Calculated properties

According to r2SCAN+rVV10, benzaldehyde adsorbed on dried amorphous SiO2, with strained, exposed Si and 1.4 free OH per nm² (coverage 0.69 per nm², intact) (remark: this method missed its lab check; one small patch, and a learned potential made the glass; the surface is metastable, as it has a lower form; at best metastable, as a reacted form is lower in r2SCAN+rVV10) has an adsorption energy (negative if bound) of -1.49 eV.
According to RPBE ΔSCF on r2SCAN+rVV10 geometries, a Ti atom (bonded to 4 Cl, and to 2 Mo of the surface) of intact adsorbed TiCl4 on pristine Mo(110) (coverage 0.89 per nm²) (remark: not checked against measurements; partly dissociated, with a bond stretched by over 18%; at best metastable, as a reacted form is lower; less sure for a transition metal in a compound) has a core-level Ti 2p3/2 binding-energy shift (relative to Ti bonded to 4 Cl in gaseous TiCl4, after adding the adsorbate-free surface's work function) of -5.99 eV.